DFT results

At the DFT-HSE06 level, a dangling bond of As3≡Ga• type near the In0.5Ga0.5As(110)/Al2O3 interface (1.1 Å into the In0.5Ga0.5As from interface 1, its upper (110) face against Al2O3) (remark: one site in one model; one charge is only metastable; a charge may be bound only by the small cell; this method failed its lab check on Si and SiC; includes rebonding) shows a vertical level above valence band of In0.5Ga0.5As (charge -1 to 0) of 0.13 eV, a relaxation energy after the vertical transition (charge -1 to 0) of 0.70 eV and a mass-weighted displacement ΔQ between the charge states (0/-1) of 7.8 amu^½ Å.